First-principles data

At the RPBE level, the Al adatom on Al/Mo-terminated A15 Mo3Al(211) (unreconstructed surface, lowest-energy termination) (remark: not checked against measurements; this ideal face wouldn't be stable in equilibrium) shows an effective formation energy at 300 °C relative to the stoichiometric bulk crystal of -0.32 eV. At the PBEsol level, the Al vacancy on Al/Y-terminated C15 Al2Y(110) (unreconstructed surface, lowest-energy termination) (remark: not checked against measurements; its lowest form is Y vacancy plus Y on Al's site; this ideal face wouldn't be stable in equilibrium) shows an effective formation energy at 300 °C relative to the stoichiometric bulk crystal of 0.67 eV. According to r2SCAN, the Nb adatom on the Al-terminated (110) surface of tetragonal Al3Nb (Strukturbericht D0_22) (unreconstructed surface, lowest-energy termination) (remark: not checked against measurements; its lowest form is Nb on Al's site plus Al adatom; may include the magnetism of the slab's underside; uses lower magnetic states in which it wasn't relaxed) has an effective formation energy at 300 °C relative to the stoichiometric bulk crystal of 2.22 eV. According to r2SCAN, the Sc adatom on Al-terminated CsCl-type ScAl(100) (ideal cut, lowest-energy termination) (remark: not checked against measurements; its lowest form is Sc on Al's site plus Al adatom; uses lower magnetic states in which it wasn't relaxed) has an effective formation energy at 300 °C relative to the stoichiometric bulk crystal of 0.71 eV. At the r2SCAN level, Ni_Al-V_Al pair in Ni5Al3 (Cmmm, orthorhombic) (cell chosen so that a < b) (remark: this method missed its lab check on diffusion in compounds; a lower form of the defect may exist) shows an effective defect formation energy in the stoichiometric compound at 300 °C of 2.03 eV. At the r2SCAN level, interstitial Si in TiSi (Pnma, orthorhombic) (remark: not checked against measurements) shows an effective defect formation energy in the stoichiometric compound at 300 °C of 4.38 eV. At the PBEsol level, the Si adatom on the mixed Ca/Si-terminated CaSi(001) surface (CrB structure) (unreconstructed) (remark: not checked against measurements; this ideal face wouldn't be stable in equilibrium) shows an effective formation energy at 300 °C relative to the stoichiometric bulk crystal of -0.02 eV. According to PBEsol, Cu_Al-V_Al pair in CuAl (C2/m, monoclinic) (β = 125°) (remark: the same calculation in r2SCAN missed its lab check on diffusion in compounds; its lowest form is Cu vacancy plus 2 × Cu on Al's site) has an effective defect formation energy in the stoichiometric compound at 300 °C of 1.26 eV. At the PBEsol level, Al vacancy in IrAl (Pm-3m) (remark: the same calculation in r2SCAN missed its lab check on diffusion in compounds; pairs of vacancies form at almost no cost in this crystal) shows an effective defect formation energy in the stoichiometric compound at 300 °C of 0.12 eV. According to PBEsol, the Si adatom on Ru/Si-terminated Pnma Ru2Si(010) (unreconstructed) (remark: not checked against measurements; this ideal face wouldn't be stable in equilibrium) has an effective formation energy at 300 °C relative to the stoichiometric bulk crystal of -0.07 eV. According to RPBE, the Si vacancy on the Si-terminated (001) surface of ThSi2-type LaSi2 (unreconstructed surface, lowest-energy termination) (remark: not checked against measurements; its lowest form is 2 × Si vacancy plus Si adatom; uses lower magnetic states in which it wasn't relaxed; this ideal face wouldn't be stable in equilibrium) has an effective formation energy at 300 °C relative to the stoichiometric bulk crystal of -0.37 eV. At the r2SCAN level, the Ca vacancy on Al-terminated I4/mmm Al4Ca(112) (unreconstructed surface, lowest-energy termination) (remark: not checked against measurements) shows an effective formation energy at 300 °C relative to the stoichiometric bulk crystal of 1.09 eV. According to PBEsol, the Ti vacancy on Al-terminated L10 TiAl(111) (ideal cut, lowest-energy termination) (remark: not checked against measurements; its lowest form is 2 × Al vacancy plus Al on Ti's site plus Al adatom; uses lower magnetic states in which it wasn't relaxed; this ideal face wouldn't be stable in equilibrium) has an effective formation energy at 300 °C relative to the stoichiometric bulk crystal of -0.02 eV. At the r2SCAN level, the Pd adatom on Pd/Si-terminated Fe2P-type Pd2Si(10-10) (ideal cut, lowest-energy termination) (remark: not checked against measurements; the crystal distorts easily, so it may depend on the cell) shows an effective formation energy at 300 °C relative to the stoichiometric bulk crystal of 0.28 eV. At the PBEsol level, interstitial Hf in HfSi (Pnma) (remark: not checked against measurements; its lowest form is Hf on Si's site plus Si interstitial) shows an effective defect formation energy in the stoichiometric compound at 300 °C of 7.73 eV and an association energy (Hf on Si's site and Si interstitial, isolated defects minus complex) of 1.90 eV. According to PBEsol, the Si adatom on Si/Ta-terminated C40 TaSi2(11-20) (ideal cut, lowest-energy termination) (remark: not checked against measurements; this ideal face wouldn't be stable in equilibrium) has an effective formation energy at 300 °C relative to the stoichiometric bulk crystal of -0.33 eV. According to RPBE, the Y vacancy on Al/Y-terminated D019 Al3Y(10-10) (ideal cut, lowest-energy termination) (remark: not checked against measurements) has an effective formation energy at 300 °C relative to the stoichiometric bulk crystal of 0.68 eV. At the r2SCAN level, interstitial Al in OsAl (Pm-3m, cubic) (remark: not checked against measurements; uses lower magnetic states in which it wasn't relaxed) shows an effective defect formation energy in the stoichiometric compound at 300 °C of 5.88 eV. According to RPBE, interstitial Si in LuSi (Cmcm, orthorhombic) (remark: not checked against measurements) has an effective defect formation energy in the stoichiometric compound at 300 °C of 3.17 eV. At the r2SCAN level, the Lu vacancy on Al/Lu-terminated C15 Al2Lu(110) (ideal cut, lowest-energy termination) (remark: not checked against measurements; a lower electronic state may exist; this ideal face wouldn't be stable in equilibrium) shows an effective formation energy at 300 °C relative to the stoichiometric bulk crystal of 0.41 eV. At the PBEsol level, the W vacancy on Si-terminated W5Si3-type W5Si3(110) (terminating atoms displaced, lowest energy found at the periodicity of the truncated bulk) (remark: not checked against measurements) shows an effective formation energy at 300 °C relative to the stoichiometric bulk crystal of 1.66 eV. According to r2SCAN, interstitial Si in RuSi (Pm-3m, cubic) (remark: not checked against measurements) has an effective defect formation energy in the stoichiometric compound at 300 °C of 6.29 eV. At the PBEsol level, the Al vacancy on the Al/Ru-terminated (103) surface of Os2Al3-type Ru2Al3 (unreconstructed surface, lowest-energy termination) (remark: not checked against measurements; uses lower magnetic states in which it wasn't relaxed) shows an effective formation energy at 300 °C relative to the stoichiometric bulk crystal of 0.89 eV. At the r2SCAN level, the Si vacancy on the Si/Zr-terminated (001) surface of CrB-type ZrSi (unreconstructed) (remark: not checked against measurements; may depend on the cell's size; uses lower magnetic states in which it wasn't relaxed; this ideal face wouldn't be stable in equilibrium) shows an effective formation energy at 300 °C relative to the stoichiometric bulk crystal of 1.70 eV.